Simulation summary

a 4-atom Sb cluster on bare monoclinic HfO2(-111), lowest heaped or upright form by r2SCAN+rVV10 → shortest intracluster Sb–Sb distance 2.81 Å, shortest distance to a surface O atom 2.95 Å, Q_Bader of the cluster 0.11 e, total Hirshfeld spin moment of the cluster 0.0 Bohr magnetons, energy to detach the cluster from the support with its shape held frozen (positive if bound) 1.03 eV